Calculated properties

RPBE run on (10-10) hexagonal O9 Sc2 Si3 surface in P6_3/mcm finished: H2O adsorption energy using the revised PBE functional of Hammer, Hansen and Nørskov = -0.46 eV
RPBE run on (115) tetragonal intermetallic Mn4Ni15Ga surface in P4/mmm, slab: large finished: H2O adsorption energy using the revised PBE functional of Hammer, Hansen and Nørskov = -0.22 eV, NH3 adsorption energy using the revised PBE functional of Hammer, Hansen and Nørskov = -0.48 eV, difference in adsorption energies ΔΔE_ads(H2O − NH3) at the RPBE level = 0.253 eV